## NO2 (nitrogen dioxide) (P-1), at 1.5 GPa
rVV10 results
remark: doubtful
electron effective mass: 1.84 m_e